Computed values

[DFT (r2SCAN)] hexagonal In6Ni4Y (P-6m2): calculated band gap = 0.00 eV
[hybrid DFT (HSE06)] monoclinic Cd2HgS3 (Cc): calculated band gap = 1.49 eV
[G0W0@r2SCAN] monoclinic CuPdCa2 (P21/m): lifetime of electrons at 2 eV by G0W0 = 5.1 fs, inelastic mean free path of electrons at 2 eV by G0W0 = 1.8 nm, inelastic mean free path of electrons at 5 eV by G0W0 = 0.3 nm, lifetime of holes at 2 eV by G0W0 = 12.9 fs, inelastic mean free path of holes at 2 eV by G0W0 = 1.5 nm
[DFT (r2SCAN)] tetragonal SnHfY (I4/mmm): formation energy = -0.60 eV/atom
[Boltzmann equation in r2SCAN] orthorhombic CoCuCa2N2 (Pmmm): share of the lattice thermal conductivity that is tunnelling between modes in r2SCAN at 300 K = 1.55 %, mean width of the phonons, as a share of their frequency, in r2SCAN at 300 K = 1.1 %
[DFT (r2SCAN)] tetragonal SnCdRb2S4 (110) surface (I-42m) (remark: may be polar): surface energy = 0.97 J/m2
[DFT (r2SCAN)] rhombohedral PtBa4O6 (12-32) surface (R-3c): surface energy = 0.86 J/m2
[PBEsol, with HSE06's band energies] tetragonal ZnCN2 (I-42d): size of the Seebeck coefficient with 10¹⁸ electrons per cm³, by that model = 420 μV/K, electrons' density-of-states mass on HSE06's bands = 0.79 mₑ
[DFT (r2SCAN)] cubic IrFe2Si (F-43m): volume = 12.2 Å³/atom
[DFT (r2SCAN)] cubic Zr32C31 (Pm-3m): bulk modulus = 224 GPa
[DFT (r2SCAN)] Sr2La2O5 (Cmce), (001) surface: surface energy = 0.99 J/m2
[DFT (r2SCAN)] Heusler GaNi2Sc (331) surface, no spin: surface energy = 1.68 J/m2